First-principles data

When IrCoNiSi6 (P3m1) is calculated with MACE-MPA-0 (machine-learned potential), the shear modulus (Hill average) is 44.43 GPa, the Young's modulus (Hill average) is 122.9 GPa, the elastic constant C11 is 229.1 GPa, the elastic constant C12 is 138.8 GPa, the elastic constant C13 is 144.4 GPa and the elastic constant C33 is 264.2 GPa.